Simulation summary

When a Sr$_{10}$Ca$_2$Ga$_4$Al$_{10}$O$_{32}$Te(130) slab [I$\bar{4}$] is calculated with r2SCAN, the surface energy σ is 1.1 J/m².
When the (001) surface of Ta2Ni10PoTeSe2 [Amm2] (no spin) is calculated with r2SCAN+rVV10, the surface energy σ is 0.3 J/m².
We ran r2SCAN on an ordered Cd$_{0.25}$Zn$_{0.75}$Se$_{0.25}$S$_{0.75}$(10$\bar{1}$4) slab [R3m] and found that its surface energy σ is 0.7 J/m².
We ran r2SCAN on a Tl$_3$TeO$_3$F$_3$(0001) slab [R3m] and found that its surface energy σ is 0.2 J/m².